First-principles data

La2W2O9 (space group P-1), interstitial H (H_i) by HSE -> transition level ε(+1/0) measured from the VBM 3.94 eV, transition level ε(+1/0) measured down from the CBM 0.55 eV, transition level ε(0/-1) measured from the VBM 4.06 eV, transition level ε(0/-1) measured down from the CBM 0.43 eV
YSbSe3 (space group P21/m), Sn on Sb's site by HSE -> transition level ε(+1/0) measured from the VBM 0.15 eV, transition level ε(+1/0) measured down from the CBM 1.19 eV, transition level ε(0/-1) measured from the VBM 0.34 eV, transition level ε(0/-1) measured down from the CBM 1.00 eV
luzonite Ga3AlAs4 (space group P-43m), vacant As site (Vac_As) by HSE (remark: further charges may be stable) -> transition level ε(+3/+1) measured from the VBM 0.21 eV, transition level ε(+3/+1) measured down from the CBM 1.45 eV, transition level ε(+1/-1) measured from the VBM 0.90 eV, transition level ε(+1/-1) measured down from the CBM 0.76 eV, transition level ε(-1/-3) measured from the VBM 1.51 eV, transition level ε(-1/-3) measured down from the CBM 0.15 eV
Sr4BiI5 (space group C2/m), interstitial Bi by HSE -> transition level ε(+2/+1) measured from the VBM 0.48 eV, transition level ε(+2/+1) measured down from the CBM 1.51 eV, transition level ε(+1/-1) measured from the VBM 0.69 eV, transition level ε(+1/-1) measured down from the CBM 1.29 eV, transition level ε(-1/-3) measured from the VBM 1.84 eV, transition level ε(-1/-3) measured down from the CBM 0.15 eV
CdZnGe2P4 (space group I-4), Al-on-Ge substitution (Al_Ge), Wyckoff position 2d (0, 0.5, 0.75) by r²SCAN with HSE06 band edges -> transition level ε(0/-1) measured from the VBM 0.03 eV, transition level ε(0/-1) measured down from the CBM 1.82 eV
SrSi7N10 (space group Pc), Tb on Sr's site by r²SCAN with HSE06 band edges (remark: 4f levels left out) -> transition level ε(+1/0) measured from the VBM 4.01 eV, transition level ε(+1/0) measured down from the CBM 1.31 eV, transition level ε(0/-1) measured from the VBM 4.47 eV, transition level ε(0/-1) measured down from the CBM 0.85 eV, transition level ε(-1/-2) measured from the VBM 4.55 eV, transition level ε(-1/-2) measured down from the CBM 0.77 eV
GaAlF6 (space group R-3), Mg-on-Al substitution (Mg_Al) by r²SCAN with HSE06 band edges (remark: further charges may be stable) -> transition level ε(0/-1) measured from the VBM 3.08 eV, transition level ε(0/-1) measured down from the CBM 5.84 eV
cubic yttrium(III) oxide, Ca-on-Y substitution (Ca_Y), Wyck. 8a, frac. coords. 0 0 0 by r²SCAN with HSE06 band edges (remark: further charges may be stable) -> transition level ε(0/-1) measured from the VBM 1.00 eV, transition level ε(0/-1) measured down from the CBM 4.65 eV